DFT results

Within r2SCAN+rVV10//rev-vdW-DF2, HCOO/Ru(10-15) (A = 1.35 nm²) (remark: a forced packing, past saturation) is found to have an adlayer formation energy per adsorbate at 11.8 nm⁻², from H$_{2}$O(g), CH$_{4}$(g) and H$_{2}$(g) of 1.69 eV. Within r2SCAN+rVV10//rev-vdW-DF2, adsorbed layer of C atoms on Al-terminated theta-CuAl$_{2}$(001) (A = 1.46 nm²) (remark: not checked against measurements; lies above a mixture of thinner and denser layers in rev-vdW-DF2) is found to have an adlayer formation energy per adsorbate at 2.7/nm², with gaseous CH$_{4}$ and H$_{2}$ as reference states of 2.20 eV. an adlayer of Me-amd on Co(0001) (1.33 nm² cell, Me-amd: N,N'-dimethylacetamidinate) was studied in rev-vdW-DF2 (remark: not checked against measurements), where its adlayer formation energy per adsorbate at 0.8 nm⁻², from CH$_{4}$(g), NH$_{3}$(g) and H$_{2}$(g) equals 3.11 eV, its adlayer formation energy per adsorbate at 1.5 nm⁻², from CH$_{4}$(g), NH$_{3}$(g) and H$_{2}$(g) equals 3.19 eV, its adlayer formation energy per adsorbate at 2.3 nm⁻², from CH$_{4}$(g), NH$_{3}$(g) and H$_{2}$(g) equals 3.25 eV, its adlayer formation energy per adsorbate at 3.0 nm⁻², from CH$_{4}$(g), NH$_{3}$(g) and H$_{2}$(g) equals 3.27 eV and its adlayer formation energy per adsorbate at 3.8 nm⁻², from CH$_{4}$(g), NH$_{3}$(g) and H$_{2}$(g) equals 3.52 eV. Within rev-vdW-DF2, Cl adatom overlayer on Al/Ir-terminated IrAl(110) (A = 1.02 nm²) (remark: not checked against measurements) is found to have an integral formation energy per adsorbate at 1.0 nm⁻², referred to gaseous Cl$_{2}$ of -1.89 eV, an integral formation energy per adsorbate at 2.9 nm⁻², referred to gaseous Cl$_{2}$ of -1.94 eV, an integral formation energy per adsorbate at 4.9 nm⁻², referred to gaseous Cl$_{2}$ of -1.94 eV, an integral formation energy per adsorbate at 5.9 nm⁻², referred to gaseous Cl$_{2}$ of -1.95 eV, an integral formation energy per adsorbate at 6.8 nm⁻², referred to gaseous Cl$_{2}$ of -1.92 eV and an integral formation energy per adsorbate at 7.8 nm⁻², referred to gaseous Cl$_{2}$ of -1.90 eV. Within optB88-vdW//rev-vdW-DF2, an overlayer of CH$_{2}$CHCH$_{2}$ on Si-terminated MnP-type RhSi(011) (axes b < a < c) (A = 1.58 nm²) (remark: not checked against measurements) is found to have an adlayer formation energy per adsorbate at 6.3/nm², with gaseous CH$_{4}$ and H$_{2}$ as reference states of 2.62 eV and an adlayer formation energy per adsorbate at 7.6/nm², with gaseous CH$_{4}$ and H$_{2}$ as reference states of 2.98 eV. Within rev-vdW-DF2, O adatom overlayer on Co/Si-terminated CoSi$_{2}$(110) (A = 1.21 nm²) (remark: not checked against measurements; the surface itself rearranges) is found to have an integral formation energy per adsorbate at 9.9 nm⁻², referred to gaseous O$_{2}$ of -3.64 eV. an adlayer of atomic Mo on Si-terminated Mo3Si(110) (1.35 nm² cell) was studied in rev-vdW-DF2 (remark: not checked against measurements; at best metastable in rev-vdW-DF2), where its mean formation energy per adsorbate at 18.5 per nm², against Mo(s) equals 0.46 eV. Within RPBE//rev-vdW-DF2, an adlayer of SiF on Ir(211) (1.09 nm² cell) (remark: at best metastable in rev-vdW-DF2) is found to have an adlayer formation energy per adsorbate at 11.9 nm⁻², from HF(g), SiH$_{4}$(g) and H$_{2}$(g) of -2.17 eV. Within rev-vdW-DF2, atomic nitrogen on the Si-terminated (011) face of IrSi (axes b < a < c) (A = 1.57 nm²) (remark: not checked against measurements; the surface itself rearranges; at best metastable in rev-vdW-DF2; the thin slab's top layer has slid) is found to have an integral formation energy per adsorbate at 10.2 nm⁻², referred to gaseous N$_{2}$ of 0.64 eV and an integral formation energy per adsorbate at 11.4 nm⁻², referred to gaseous N$_{2}$ of 0.66 eV. Within r2SCAN+rVV10//rev-vdW-DF2, an adlayer of atomic N on N-terminated ε-TaN(10-11) (1.12 nm² cell) (remark: not checked against measurements; the surface itself rearranges; lies above a mixture of thinner and denser layers in rev-vdW-DF2) is found to have an integral formation energy per adsorbate at 8.0 nm⁻², referred to gaseous N$_{2}$ of -0.30 eV and an integral formation energy per adsorbate at 8.9 nm⁻², referred to gaseous N$_{2}$ of -0.19 eV. an adlayer of atomic Si on Si-terminated ZrSi2(021) (axes c < a < b) (0.92 nm² cell) was studied in rev-vdW-DF2 (remark: not checked against measurements), where its adlayer formation energy per adsorbate at 1.1/nm², with gaseous SiH$_{4}$ and H$_{2}$ as reference states equals -0.44 eV, its adlayer formation energy per adsorbate at 6.6/nm², with gaseous SiH$_{4}$ and H$_{2}$ as reference states equals -0.42 eV, its adlayer formation energy per adsorbate at 10.9/nm², with gaseous SiH$_{4}$ and H$_{2}$ as reference states equals -0.27 eV, its adlayer formation energy per adsorbate at 15.3/nm², with gaseous SiH$_{4}$ and H$_{2}$ as reference states equals -0.20 eV, its adlayer formation energy per adsorbate at 16.4/nm², with gaseous SiH$_{4}$ and H$_{2}$ as reference states equals -0.21 eV and its adlayer formation energy per adsorbate at 17.5/nm², with gaseous SiH$_{4}$ and H$_{2}$ as reference states equals -0.08 eV. Within rev-vdW-DF2, an adlayer of atomic Si on Si-terminated tetragonal WSi2(112) (A = 1.24 nm²) (remark: not checked against measurements; the surface itself rearranges; lies above a mixture of thinner and denser layers in rev-vdW-DF2) is found to have an adlayer formation energy per adsorbate at 9.6/nm², with gaseous SiH$_{4}$ and H$_{2}$ as reference states of -0.02 eV. a CHC adsorbate layer on the Al-terminated (110) surface of γ-TiAl (A = 1.37 nm²) was studied in RPBE//rev-vdW-DF2 (remark: not checked against measurements), where its adlayer formation energy per adsorbate at 0.7/nm², with gaseous CH$_{4}$ and H$_{2}$ as reference states equals 2.82 eV, its adlayer formation energy per adsorbate at 2.9/nm², with gaseous CH$_{4}$ and H$_{2}$ as reference states equals 2.83 eV, its adlayer formation energy per adsorbate at 4.4/nm², with gaseous CH$_{4}$ and H$_{2}$ as reference states equals 3.03 eV, its adlayer formation energy per adsorbate at 5.8/nm², with gaseous CH$_{4}$ and H$_{2}$ as reference states equals 3.20 eV and its adlayer formation energy per adsorbate at 7.3/nm², with gaseous CH$_{4}$ and H$_{2}$ as reference states equals 3.40 eV. Within optB88-vdW//rev-vdW-DF2, Br-covered Al$_{3}$Ti(110) surface with Al termination (atomic Br adlayer) (A = 1.4 nm²) (remark: not checked against measurements; the surface itself rearranges; may be far too high, as forms that rebuild the surface were set aside) is found to have an integral formation energy per adsorbate at 8.6 nm⁻², referred to gaseous Br$_{2}$ of -1.83 eV and an integral formation energy per adsorbate at 10.0 nm⁻², referred to gaseous Br$_{2}$ of -1.69 eV. SiCl/Rh(211) (A = 1.07 nm²) was studied in r2SCAN+rVV10//rev-vdW-DF2 (remark: the surface itself rearranges; a forced packing, past saturation; the slab's lower magnetic state isn't used), where its adlayer formation energy per adsorbate at 12.2 nm⁻², from SiH$_{4}$(g), HCl(g) and H$_{2}$(g) equals -2.40 eV. Within rev-vdW-DF2, an adlayer of CN on Si-terminated hexagonal MoSi2(10-11) (1.07 nm² cell) (remark: not checked against measurements; the surface itself rearranges; at best metastable in rev-vdW-DF2; may be far too high, as forms that rebuild the surface were set aside) is found to have an adlayer formation energy per adsorbate at 13.1 nm⁻², from CH$_{4}$(g), NH$_{3}$(g) and H$_{2}$(g) of 2.65 eV and an adlayer formation energy per adsorbate at 15.0 nm⁻², from CH$_{4}$(g), NH$_{3}$(g) and H$_{2}$(g) of 3.07 eV. the CH$_{3}$O(ads) layer on TiSi$_{2}$(131) (C54 phase, Si/Ti-term., a < b < c) (A = 1.11 nm²) was studied in rev-vdW-DF2 (remark: not checked against measurements; the surface itself rearranges; at best metastable in rev-vdW-DF2; may be far too high, as forms that rebuild the surface were set aside), where its adlayer formation energy per adsorbate at 12.7 nm⁻², from CH$_{4}$(g), H$_{2}$O(g) and H$_{2}$(g) equals 0.71 eV and its adlayer formation energy per adsorbate at 13.6 nm⁻², from CH$_{4}$(g), H$_{2}$O(g) and H$_{2}$(g) equals 0.95 eV. Within optB88-vdW//rev-vdW-DF2, an adlayer of Me-amd on Al-terminated RuAl(100) (1.07 nm² cell, Me-amd: N,N'-dimethylacetamidinate) (remark: not checked against measurements) is found to have an adlayer formation energy per adsorbate at 0.9 nm⁻², from CH$_{4}$(g), NH$_{3}$(g) and H$_{2}$(g) of 1.89 eV, an adlayer formation energy per adsorbate at 1.9 nm⁻², from CH$_{4}$(g), NH$_{3}$(g) and H$_{2}$(g) of 1.84 eV, an adlayer formation energy per adsorbate at 2.8 nm⁻², from CH$_{4}$(g), NH$_{3}$(g) and H$_{2}$(g) of 1.86 eV and an adlayer formation energy per adsorbate at 3.7 nm⁻², from CH$_{4}$(g), NH$_{3}$(g) and H$_{2}$(g) of 2.15 eV. an adlayer of acac on Mo(110) (1.75 nm² cell, acac: acetylacetonate) was studied in rev-vdW-DF2 (remark: not checked against measurements), where its adlayer formation energy per adsorbate at 0.6 nm⁻², from CH$_{4}$(g), H$_{2}$O(g) and H$_{2}$(g) equals 2.17 eV, its adlayer formation energy per adsorbate at 1.1 nm⁻², from CH$_{4}$(g), H$_{2}$O(g) and H$_{2}$(g) equals 2.13 eV, its adlayer formation energy per adsorbate at 1.7 nm⁻², from CH$_{4}$(g), H$_{2}$O(g) and H$_{2}$(g) equals 2.14 eV, its adlayer formation energy per adsorbate at 2.3 nm⁻², from CH$_{4}$(g), H$_{2}$O(g) and H$_{2}$(g) equals 2.20 eV and its adlayer formation energy per adsorbate at 2.9 nm⁻², from CH$_{4}$(g), H$_{2}$O(g) and H$_{2}$(g) equals 2.30 eV. Within optB88-vdW//rev-vdW-DF2, (CH$_{3}$)$_{3}$CN adlayer on Al-terminated Al$_{3}$Ta(110) (A = 1.4 nm²) (remark: not checked against measurements) is found to have an adlayer formation energy per adsorbate at 0.7 nm⁻², from CH$_{4}$(g), NH$_{3}$(g) and H$_{2}$(g) of 1.38 eV, an adlayer formation energy per adsorbate at 1.4 nm⁻², from CH$_{4}$(g), NH$_{3}$(g) and H$_{2}$(g) of 1.34 eV, an adlayer formation energy per adsorbate at 2.2 nm⁻², from CH$_{4}$(g), NH$_{3}$(g) and H$_{2}$(g) of 1.49 eV, an adlayer formation energy per adsorbate at 2.9 nm⁻², from CH$_{4}$(g), NH$_{3}$(g) and H$_{2}$(g) of 1.57 eV, an adlayer formation energy per adsorbate at 3.6 nm⁻², from CH$_{4}$(g), NH$_{3}$(g) and H$_{2}$(g) of 1.82 eV and an adlayer formation energy per adsorbate at 4.3 nm⁻², from CH$_{4}$(g), NH$_{3}$(g) and H$_{2}$(g) of 2.08 eV. an adlayer of (CH3)3CN on Si-terminated TaSi2(10-12) (1.53 nm² cell) was studied in rev-vdW-DF2 (remark: not checked against measurements; the surface itself rearranges; may be far too high, as forms that rebuild the surface were set aside), where its adlayer formation energy per adsorbate at 4.6 nm⁻², from CH$_{4}$(g), NH$_{3}$(g) and H$_{2}$(g) equals 2.83 eV. an adlayer of WCp on W(110) (A = 1.78 nm²) was studied in rev-vdW-DF2 (remark: not checked against measurements), where its adlayer formation energy per adsorbate at 0.6/nm², with bulk W, gaseous CH$_{4}$ and gaseous H$_{2}$ as reference states equals 4.82 eV, its adlayer formation energy per adsorbate at 1.7/nm², with bulk W, gaseous CH$_{4}$ and gaseous H$_{2}$ as reference states equals 4.33 eV, its adlayer formation energy per adsorbate at 2.2/nm², with bulk W, gaseous CH$_{4}$ and gaseous H$_{2}$ as reference states equals 4.42 eV, its adlayer formation energy per adsorbate at 2.8/nm², with bulk W, gaseous CH$_{4}$ and gaseous H$_{2}$ as reference states equals 4.45 eV, its adlayer formation energy per adsorbate at 3.4/nm², with bulk W, gaseous CH$_{4}$ and gaseous H$_{2}$ as reference states equals 4.49 eV and its adlayer formation energy per adsorbate at 3.9/nm², with bulk W, gaseous CH$_{4}$ and gaseous H$_{2}$ as reference states equals 4.69 eV. an adlayer of NH on Al-terminated NiAl(100) (1.0 nm² cell) was studied in optB88-vdW//rev-vdW-DF2 (remark: not checked against measurements; the surface itself rearranges; lies above a mixture of thinner and denser layers in rev-vdW-DF2), where its adlayer formation energy per adsorbate at 4.0/nm², with gaseous NH$_{3}$ and H$_{2}$ as reference states equals -1.45 eV. Within optB88-vdW//rev-vdW-DF2, F adatom overlayer on Co/Si-terminated CoSi(100) (A = 1.17 nm²) (remark: not checked against measurements) is found to have an integral formation energy per adsorbate at 0.9 nm⁻², referred to gaseous F$_{2}$ of -3.90 eV, an integral formation energy per adsorbate at 2.6 nm⁻², referred to gaseous F$_{2}$ of -3.90 eV and an integral formation energy per adsorbate at 5.1 nm⁻², referred to gaseous F$_{2}$ of -3.85 eV.